Calculated properties

According to r²SCAN, substitutional B on the Si sublattice with added H, close to the interface of SiO2 on Si(001) (model 3) (in the silicon, 3.5 Å away from interface 1) (remark: one site in one model; not checked against measurements) has an energy required to remove the H atom to a free neutral atom at fixed defect charge -1 of 1.98 eV, a binding energy Eb with respect to a free H atom (EF at the Si VBM, Eb > 0 if bound) of 2.67 eV, a binding energy referenced to a single H atom in vacuum (Fermi level midway between the Si VBM and CBM, positive for exothermic binding) of 2.29 eV and a binding energy referenced to a single H atom in vacuum (n-type limit with EF at the Si CBM, positive for exothermic binding) of 1.98 eV.
At the HSE06+D3(BJ) level, the oxygen vacancy with an added hydrogen atom near the interface of amorphous Al2O3 deposited on monolayer MoS2 (in the amorphous Al2O3, 1.5 Å away from interface 1) (remark: one site in one model; includes a wider rearrangement of the stack; a lower structure may be missing; the passivant doesn't stay bonded at the defect; an unsure charge correction; its depth differs with its charge; not checked against measurements) shows a binding energy relative to a free H atom, positive if bound, Fermi level at the valence-band top of 1L MoS2 of 4.26 eV and an Eb (>0 bound, free H atom reference) at midgap EF in ML MoS2 of 3.20 eV.
At the HISS level, C replacing O, plus added H, near the interface of an amorphous Al2O3 layer on amorphous In3GaZn2O8 (in the amorphous In3GaZn2O8, 5.3 Å away from interface 1) (remark: one site in one model; includes a wider rearrangement of the stack; its depth differs with its charge; not checked against measurements) shows an energy required to remove the H atom to a free neutral atom at fixed defect charge +4 of -0.92 eV.
According to HSE, an As vacancy with added H near the interface of Al2O3 on Ga-terminated GaAs(001) (1.7 Å into the GaAs from interface 1, the upper cation-terminated (001) face of GaAs against Al2O3) (remark: one site in one model; the defect moves or rebonds away from this site; includes a wider rearrangement of the stack; its depth differs with its charge; not checked against measurements) has an energy required to remove the H atom to a free neutral atom at fixed defect charge -2 of 3.02 eV.
According to r²SCAN, near-interface C_O with added H in a-SiO2/a-InGaZnO4 (model 2) (in the amorphous InGaZnO4, 6.6 Å away from interface 1) (remark: one site in one model; includes a wider rearrangement of the stack; the passivant doesn't stay bonded at the defect; not checked against measurements) has an energy required to remove the H atom to a free neutral atom at fixed defect charge 0 of 2.87 eV.
At the HISS level, W on Zn's site with added H near the interface of amorphous Al2O3 on amorphous InGaZn4O7 (2.7 Å into the amorphous InGaZn4O7 from interface 1) (remark: one site in one model; includes a wider rearrangement of the stack; an unsure charge correction; not checked against measurements) shows a H binding energy with EF at the valence band edge of a-InGaZn4O7 (free-atom reference, positive = bound) of 5.71 eV, a hydrogen binding energy (positive when bound, relative to the free atom) for a midgap Fermi level in amorphous InGaZn4O7 of 4.01 eV and a detachment energy of hydrogen as a free atom when the Fermi level lies at the conduction band edge of amorphous InGaZn4O7 of 2.31 eV.
According to HISS, an N dangling bond back-bonded to two Si with H added, near the interface of Si3N4 with the polar faces of GaN (amorphous Si3N4 on GaN(000-1) (N face), interface no. 2, 4.6 Å from the interface into the Si3N4) (remark: one site in one model; the defect moves or rebonds away from this site; a lower structure may be missing; a form with H as a separate proton is probably lower; not checked against measurements) has an energy released on binding a free H atom when EF lies at the top of the GaN valence band of 3.70 eV.
At the r²SCAN level, N on Si's site with added H near the interface of pseudomorphic Si0.5Ge0.5 on Si(001) (in the silicon, 3.1 Å away from interface 1) (remark: one site in one model; not checked against measurements) shows an energy required to remove the H atom to a free neutral atom at fixed defect charge 0 of 2.93 eV, an energy released on binding a free H atom when EF lies at the top of the Si0.5Ge0.5 valence band of 2.93 eV, an Eb vs. free H atom (EF = Ev + Eg/2 in Si0.5Ge0.5, > 0 if bound) of 2.89 eV and an energy gain on capture of a neutral H atom from vacuum (Fermi level at the Si0.5Ge0.5 conduction-band minimum, positive if exothermic) of 2.69 eV.
According to r²SCAN, a near-interface Ge dangling bond (three O neighbours) with an extra H, GeO2 on Ge(110) (in the amorphous GeO2, 2.0 Å away from interface 2) (remark: one site in one model; a lower structure may be missing; not checked against measurements) has an energy required to remove the H atom to a free neutral atom at fixed defect charge 0 of 3.40 eV, a binding energy Eb with respect to a free H atom (EF at the Ge VBM, Eb > 0 if bound) of 3.40 eV, a binding energy referenced to a single H atom in vacuum (Fermi level midway between the Ge VBM and CBM, positive for exothermic binding) of 3.40 eV and a binding energy referenced to a single H atom in vacuum (n-type limit with EF at the Ge CBM, positive for exothermic binding) of 3.40 eV.
According to HISS, carbon substituting for silicon with added hydrogen close to the interface between Si4O5N2 and Si(001) (in the silicon, 3.5 Å away from interface 1) (remark: one site in one model; not checked against measurements) has an energy required to remove the H atom to a free neutral atom at fixed defect charge 0 of 2.39 eV, a binding energy Eb with respect to a free H atom (EF at the Si VBM, Eb > 0 if bound) of 2.73 eV, a binding energy referenced to a single H atom in vacuum (Fermi level midway between the Si VBM and CBM, positive for exothermic binding) of 2.39 eV and a binding energy referenced to a single H atom in vacuum (n-type limit with EF at the Si CBM, positive for exothermic binding) of 2.39 eV.
At the r²SCAN level, the C-for-O substitution with H introduced near the bixbyite In2O3(001)/amorphous Al2O3 heterointerface (located in bixbyite-type In2O3 at a distance of 2.5 Å from interface 1) (remark: one site in one model; includes a wider rearrangement of the stack; the passivant doesn't stay bonded at the defect; an unsure charge correction; its depth differs with its charge; not checked against measurements) shows a H binding energy Eb (free-atom reference, positive if bound, EF at the bixbyite In2O3 CBM) of 2.71 eV.
At the HISS level, N on O's site with added H near the interface of amorphous Al2O3 on β-Ga2O3(-201) (distance into β-Ga2O3 from interface 1: 3.3 Å) (remark: one site in one model; an unsure charge correction; the passivant doesn't stay bonded at the defect; its depth differs with its charge; not checked against measurements) shows an energy required to remove the H atom to a free neutral atom at fixed defect charge +4 of 4.49 eV.
According to HSE, a C vacancy with added H near the interface of SiO2 on the polar faces of 4H-SiC (depth 3.8 Å in the 4H-SiC, SiO2 on Si-face (0001), interface 1) (remark: one site in one model; not checked against measurements) has an energy required to remove the H atom to a free neutral atom at fixed defect charge +2 of 1.89 eV, an energy required to remove the H atom to a free neutral atom at fixed defect charge +1 of 2.72 eV, an energy required to remove the H atom to a free neutral atom at fixed defect charge 0 of 2.41 eV, an E_bind relative to an isolated H atom (Fermi energy at the 4H-SiC VBM, positive for exothermic binding) of 2.54 eV and a H removal energy referenced to the free atom at EF = (Ec + Ev)/2 of 4H-SiC (positive if bound) of 2.72 eV.
According to HISS, an O dangling bond (backed by one Al and one H) with added H near the interface of amorphous Al2O3 on monolayer WSe2 (in the amorphous Al2O3, 0.8 Å away from interface 2) (remark: one site in one model; a lower structure may be missing; not checked against measurements) has a binding energy relative to a free H atom, positive if bound, Fermi level at the valence-band top of 1L WSe2 of 4.19 eV, an Eb (>0 bound, free H atom reference) at midgap EF in ML WSe2 of 3.28 eV and an energy to remove the bound H as a free atom, with EF at the CBM of monolayer WSe2 of 2.37 eV.
At the r²SCAN level, H-decorated O vacancy near the interface of amorphous La2O3 on amorphous SiO2 (in the amorphous SiO2, 1.6 Å away from interface 1) (remark: one site in one model; a nearby site is lower; a lower state of another sort isn't counted; the passivant doesn't stay bonded at the defect; its depth differs with its charge; not checked against measurements) shows an energy required to remove the H atom to a free neutral atom at fixed defect charge +1 of 4.85 eV.
At the HSE level, an O vacancy with added H near the interface of amorphous HfO2 on amorphous SiO2 (5.5 Å into the amorphous SiO2 from interface 1) (remark: one site in one model; the passivant doesn't stay bonded at the defect; not checked against measurements) shows an energy required to remove the H atom to a free neutral atom at fixed defect charge +2 of 0.99 eV and a H binding energy with EF at the valence band edge of a-HfO2 (free-atom reference, positive = bound) of 3.28 eV.
According to HSE, an N dangling bond (backed by two Si) with added H near the interface of Si3N4 on the polar faces of Al0.25Ga0.75N (5.4 Å into the amorphous Si3N4 from interface 1, the metal face, (0001), of Al0.25Ga0.75N against Si3N4) (remark: one site in one model; a lower structure may be missing; not checked against measurements) has an Eb vs. free H atom (EF = Ev + Eg/2 in Al0.25Ga0.75N, > 0 if bound) of 4.76 eV and an energy gain on capture of a neutral H atom from vacuum (Fermi level at the Al0.25Ga0.75N conduction-band minimum, positive if exothermic) of 2.99 eV.
According to HISS, C replacing O, plus added H, near the interface of an amorphous Al2O3 layer on amorphous InGaZnO4 (in the amorphous InGaZnO4, 6.3 Å away from interface 2) (remark: one site in one model; the defect moves or rebonds away from this site; an unsure charge correction; its depth differs with its charge; the passivant doesn't stay bonded at the defect; not checked against measurements) has a H binding energy with EF at the valence band edge of a-InGaZnO4 (free-atom reference, positive = bound) of 5.40 eV, a hydrogen binding energy (positive when bound, relative to the free atom) for a midgap Fermi level in amorphous InGaZnO4 of 3.63 eV and a detachment energy of hydrogen as a free atom when the Fermi level lies at the conduction band edge of amorphous InGaZnO4 of 1.85 eV.
At the HISS level, H-decorated O vacancy near the interface of amorphous HfO2 on amorphous Al2O3 (in the amorphous Al2O3, 0.1 Å away from interface 1) (remark: one site in one model; a lower structure may be missing; the passivant doesn't stay bonded at the defect; its depth differs with its charge; not checked against measurements) shows a H binding energy with EF at the valence band edge of a-HfO2 (free-atom reference, positive = bound) of 6.19 eV and a hydrogen binding energy (positive when bound, relative to the free atom) for a midgap Fermi level in amorphous HfO2 of 3.01 eV.
According to HISS, N on O's site with added H near the interface of amorphous SiO2 on β-Ga2O3(-201) (distance into β-Ga2O3 from interface 1: 3.1 Å) (remark: one site in one model; not checked against measurements) has an energy required to remove the H atom to a free neutral atom at fixed defect charge 0 of 4.42 eV, a binding energy (positive if bound) relative to a free H atom (Fermi level at mid-gap of β-Ga2O3) of 4.07 eV and a binding energy (positive if bound) relative to a free H atom (Fermi level at the CBM of β-Ga2O3) of 1.39 eV.
At the r²SCAN level, an O vacancy with added H near the interface of SiO2 on Si0.75Ge0.25(001) strained to Si (0.4 Å into the amorphous SiO2 from interface 1) (remark: one site in one model; its depth differs with its charge; not checked against measurements) shows an energy required to remove the H atom to a free neutral atom at fixed defect charge 0 of 1.60 eV, an Eb vs. free H atom (EF = Ev + Eg/2 in Si0.75Ge0.25, > 0 if bound) of 1.60 eV and an energy gain on capture of a neutral H atom from vacuum (Fermi level at the Si0.75Ge0.25 conduction-band minimum, positive if exothermic) of 1.60 eV.
According to HSE, a Si vacancy with added H near the interface of pseudomorphic Si0.75Ge0.25 on Si(001) (in the silicon, 3.4 Å away from interface 1) (remark: one site in one model; not checked against measurements) has an energy required to remove the H atom to a free neutral atom at fixed defect charge +1 of 3.08 eV, an energy required to remove the H atom to a free neutral atom at fixed defect charge -1 of 3.00 eV, an energy required to remove the H atom to a free neutral atom at fixed defect charge -2 of 2.66 eV and an energy gain on capture of a neutral H atom from vacuum (Fermi level at the Si0.75Ge0.25 conduction-band minimum, positive if exothermic) of 2.70 eV.
According to r²SCAN, an O vacancy with added H near the interface of Al2O3 on As-terminated In0.5Ga0.5As(001) (1.8 Å into the amorphous Al2O3 from interface 1, the upper As-terminated (001) face of In0.5Ga0.5As against Al2O3) (remark: one site in one model; the carrier is trapped on other atoms nearby; not checked against measurements) has an energy required to remove the H atom to a free neutral atom at fixed defect charge +1 of 3.30 eV.
According to HISS, Ge replacing In, plus added H, near the interface of an amorphous HfO2 layer on amorphous In2O3 (in the amorphous In2O3, 3.1 Å away from interface 1) (remark: one site in one model; includes a wider rearrangement of the stack; its depth differs with its charge; not checked against measurements) has a H binding energy with EF at the valence band edge of a-In2O3 (free-atom reference, positive = bound) of 6.05 eV and a hydrogen binding energy (positive when bound, relative to the free atom) for a midgap Fermi level in amorphous In2O3 of 4.57 eV.
At the r²SCAN level, an N vacancy with added H near the Al2O3/GaN(0001) interface (d = 0.9 Å into GaN, interface 2: N-polar GaN(000-1)/Al2O3) (remark: one site in one model; not checked against measurements) shows an energy required to remove the H atom to a free neutral atom at fixed defect charge 0 of 2.42 eV.
According to HSE, a Si vacancy with added H near the interface of HfO2/SiO2 on Si(001) (3.0 Å below the upper SiO2/Si(001) interface (interface 1), in the Si) (remark: one site in one model; a nearby site is lower; a lower state of another sort isn't counted; not checked against measurements) has an energy required to remove the H atom to a free neutral atom at fixed defect charge +1 of 3.34 eV, an energy required to remove the H atom to a free neutral atom at fixed defect charge 0 of 3.27 eV, an energy required to remove the H atom to a free neutral atom at fixed defect charge -1 of 3.13 eV, a binding energy Eb with respect to a free H atom (EF at the Si VBM, Eb > 0 if bound) of 3.34 eV and a binding energy referenced to a single H atom in vacuum (Fermi level midway between the Si VBM and CBM, positive for exothermic binding) of 3.27 eV.
According to r²SCAN, a missing As atom with added H near the Al2O3-on-In-terminated-InAs(001) interface (2.0 Å into the InAs from interface 1, its upper cation-terminated (001) face against Al2O3) (remark: one site in one model; includes a wider rearrangement of the stack; the defect moves or rebonds away from this site; its depth differs with its charge; not checked against measurements) has an energy required to remove the H atom to a free neutral atom at fixed defect charge +2 of 1.89 eV, an energy required to remove the H atom to a free neutral atom at fixed defect charge 0 of 2.07 eV and an energy required to remove the H atom to a free neutral atom at fixed defect charge -1 of 1.85 eV.
According to HISS, V_Ga decorated with H near the a-HfO2/a-InGa3Zn2O8 interface (in the amorphous InGa3Zn2O8, 3.0 Å away from interface 1) (remark: one site in one model; the defect moves or rebonds away from this site; includes a wider rearrangement of the stack; the passivant doesn't stay bonded at the defect; not checked against measurements) has an energy required to remove the H atom to a free neutral atom at fixed defect charge +3 of 5.26 eV.
According to HSE, an N vacancy with added H near the SiO2/GaN(1-100) interface (located in GaN, interface 1 at a distance of 0.5 Å) (remark: one site in one model; includes a wider rearrangement of the stack; the carrier is trapped on other atoms nearby; not checked against measurements) has an energy required to remove the H atom to a free neutral atom at fixed defect charge 0 of 2.49 eV.
According to HSE, an O dangling bond (backed by one Si) with added H near the interface of SiO2 on Si0.5Ge0.5(001) strained to Si (5.5 Å into the amorphous SiO2 from interface 1) (remark: one site in one model; a lower structure may be missing; this method missed its lab check) has an energy released on binding a free H atom when EF lies at the top of the Si0.5Ge0.5 valence band of 4.76 eV, an Eb vs. free H atom (EF = Ev + Eg/2 in Si0.5Ge0.5, > 0 if bound) of 4.39 eV and an energy gain on capture of a neutral H atom from vacuum (Fermi level at the Si0.5Ge0.5 conduction-band minimum, positive if exothermic) of 4.03 eV.
According to HISS, a complex of added H and an N dangling bond (two Si nearest neighbors) in the vicinity of the Si3N4/Si(001) interface (in the amorphous Si3N4, 3.1 Å away from interface 1) (remark: one site in one model; a lower structure may be missing; not checked against measurements) has an energy required to remove the H atom to a free neutral atom at fixed defect charge 0 of 4.87 eV, a binding energy Eb with respect to a free H atom (EF at the Si VBM, Eb > 0 if bound) of 4.68 eV, a binding energy referenced to a single H atom in vacuum (Fermi level midway between the Si VBM and CBM, positive for exothermic binding) of 3.98 eV and a binding energy referenced to a single H atom in vacuum (n-type limit with EF at the Si CBM, positive for exothermic binding) of 3.27 eV.
At the HSE level, H-decorated O vacancy near the interface of amorphous ZrO2 on amorphous SiO2 (in the amorphous ZrO2, 0.3 Å away from interface 1) (remark: one site in one model; a lower structure may be missing; the passivant doesn't stay bonded at the defect; includes a wider rearrangement of the stack; not checked against measurements) shows an energy required to remove the H atom to a free neutral atom at fixed defect charge +2 of 0.77 eV, a H binding energy with EF at the valence band edge of a-ZrO2 (free-atom reference, positive = bound) of 5.34 eV and a hydrogen binding energy (positive when bound, relative to the free atom) for a midgap Fermi level in amorphous ZrO2 of 2.81 eV.